crystal; space group; case; method; result
Cd2Pb2Se5Zn; R3m; -; DFT-LDA; computed smallest direct gap 0.962 eV
BaPbPdSi2; I4mm; -; HSE06 hybrid DFT; N(E) within ~0.2 eV of EF 0.311 states/eV per atom
C3NbTaV; P4mm; -; r2SCAN meta-GGA; "a-axis lattice constant 3.106 Å; c-axis lattice parameter 13.12 Å; ρ 9.466 g/cc; nearest-neighbor distance averaged over all atoms 2.115 Å"
AlYZn2; R-3m; on the lattice of YPd2Al; HSE06 hybrid DFT; "N(E) within ~0.2 eV of EF 0.370 states/eV per atom; mean carrier speed at the Fermi energy 7.222 10⁵ m/s"